Calculated properties

At the r²SCAN with semicore states level, an O atom (bonded to 2 In, 1 Ga and 1 Zn at 1.87 to 2.36 Å) in amorphous InGaZnO4 quenched at 3 K/ps (quenched, defect-free, sample ID 3) (remark: such values missed their lab check; a learned potential made the glass) shows a ¹⁷O quadrupole coupling constant (C_Q) of 4.72 MHz.